DFT results

orthorhombic In<sub>2</sub>Al<sub>3</sub>As<sub>4</sub>Sb (No. 44) (fixed Ga<sub>2</sub>Al<sub>3</sub>As<sub>4</sub>Sb cell) was studied in r2SCAN meta-GGA, where its average nearest-neighbor distance equals 2.459 Å and its mean bond length between the In site and its 4 nearest neighbours equals 2.594 Å.